Crystal  Space group  System  Method  Remark  Mean electron mass [electron masses]
Zn3P2O8  P-1  -  SCAN+rVV10  -  0.42
CdI2  R-3m  sheet, 2 layers  LDA  -  0.43
ScAsS$_{4}$  I$\bar{4}$  -  HSE  -  0.81
K$_{4}$Ag$_{3}$AuC$_{8}$  Fmmm  -  rMS-RPBEl  -  0.39
SbBO3  P-1  -  rVV10  -  1.33
MgHgTe$_{2}$  Pmn2$_{1}$  -  GGA-PBEsol  -  0.07
YScVAsO$_{8}$  I$\bar{4}$m2  -  r²SCAN  -  2.31
Ag2WSe4  I-42m  -  LDA  -  1.16
Ga5P2Sb3  Imm2  -  HSEsol  -  0.07
Sr$_{2}$HfS$_{4}$  Pbam  -  r2SCAN+SOC  -  0.60
In$_{2}$SiS$_{3}$  P$\bar{1}$  2D sheet, 2 layers thick  HSE  -  0.84
AsP3Se6  Cm  -  rev-vdW-DF2  -  0.12
K$_{2}$CdGeSe$_{4}$  I$\bar{4}$2m  -  HSE  -  0.47
TiCl$_{2}$ (titanium dichloride)  Cm  -  rev-vdW-DF2  doubtful: it relaxed to a cell whose proportions differ from the given one's by over 8%  1.19
Cd$_{2}$TaNbO$_{7}$  Cm  -  mTASK  -  1.54
WSe$_{3}$O$_{12}$  R$\bar{3}$  -  r²SCAN  -  0.53